Crystal; Case; Method; Remark; Double donor level (2+/1+) above Ev [eV]; Double donor level (2+/1+) below Ec [eV]; Donor level (1+/0) above Ev [eV]; Donor level (1+/0) below Ec [eV]
wurtzite BeO; N_O; HSE06; "a charge may not be stable; the host's gap may be too narrow; not checked against measurements"; 1.05; 8.52; 1.27; 8.29